First-principles data

Formula; Symmetry; System; Theory; Energy relative to the P4mm order with 17% unlike pairs [meV/atom]
NbZrCN; P4mm, no. 99; P4mm configuration, 33% heteroatomic pairs; PET-OMAD-S (machine-learned potential); -16.63